Calculated properties

Compound & Space group & System & Functional & Remark & Result \\
\hline
Cd4Se3S & Pmn21 & F on Se's site, site 4b at 0.25 0.33 0.12, in the growth that favours it most & r2SCAN+rVV10 with HSE06 band edges & further charges may be stable & energy of defect formation with the Fermi level at the gap centre 0.66 eV \\
Sr$_{3}$O$_{5}$C & I4/mcm & strontium-site yttrium, site multiplicity 8, Wyckoff letter h, frac. coords 0.18 0.68 0 & r2SCAN with HSE06 band edges & - & PL FWHM (300 K, hole capture, initial charge 0) 0.66 eV \\
ordered PbZr$_{0.5}$Ti$_{0.5}$O$_{3}$ & R3m & oxygen-site hydrogen, Wyckoff position 9b at (0.17, 0.83, 0.29) & hybrid DFT (HSE06) & - & E$_{ZPL}$ (hole capture, initial charge 0) 3.06 eV; E$_{rel}$ (h⁺ capture at q = 0) 1.01 eV; average phonon energy ⟨ħω⟩ for hole trapping at a defect of charge 0 79 meV; classical barrier for nonradiative hole capture in charge state 0 1.04 eV; peak photon energy emitted if hole capture by the 0 charge state is radiative 2.05 eV; PL FWHM (300 K, hole capture, initial charge 0) 0.70 eV \\
Ag2MgSnS4 & P-42m & Sb on Sn's site & hybrid DFT (HSE06) & - & (+/0) donor level above the valence band 1.05 eV; (+/0) donor level below the conduction band 0.54 eV; (0/-) acceptor level above the valence band 1.45 eV; (0/-) acceptor level below the conduction band 0.14 eV \\
GaVO$_{4}$ (gallium orthovanadate) & Cmcm & gallium antisite on the vanadium site & r2SCAN with HSE06 band edges & - & number of unpaired electrons (q = +1) 1; number of unpaired electrons (q = 0) 0.00; number of unpaired electrons (q = -1) 1; number of unpaired electrons (q = -2) 0.00 \\
Sc$_{2}$Si$_{9}$B$_{36}$C & Cm & (110) face, terminated by B over SiB$_{2}$ and, on the other side, terminated by Sc over SiB & DFT (r2SCAN) & - & average surface formation energy 2.47 J/m2; tensile surface stress averaged over both faces and all in-plane directions 1.0 N/m \\
K2TiF6 & P-3m1 & (10-10) surface, ending in K over F & DFT (r2SCAN) & - & isotropic part of the surface stress tensor (positive for tension) 0.1 N/m \\
ThS3 & P21/m & - & r2SCAN+rVV10 & - & S–S nearest-neighbor distance 2.09 Å; shortest Th–S distance 2.83 Å \\